| Compound | Case | Functional | Remark | Energy relative to AbC AbbA stacking [meV per unit cell] | Distance from the top atomic plane of the lower layer to the bottom atomic plane of the upper layer [Å] | Electrostatic potential step Δφ across the slab (vacuum above minus below) [mV] |
|---|---|---|---|---|---|---|
| bilayer of GaSe-type GaInS2 (S-Ga-In-S from the bottom) on ZrS2 with its upper layer shifted 5/6 of the cell's long diagonal from AbC CaaC stacking | bottom-to-top lettering, capital letters mark anions, one common strained lattice for all layers, AbC AbbA registry at 1/3 | r2SCAN+rVV10 | not checked against measurements | 49.13 | 3.435 | -336.5 |